ZnSc2S4 thiospinel by r²SCAN+rVV10 => shear modulus μ 37 GPa, E 96 GPa
ZnHPO4·H2O (P1) by HSE06 hybrid DFT => calculated minimum vertical gap between the valence and conduction bands 6.58 eV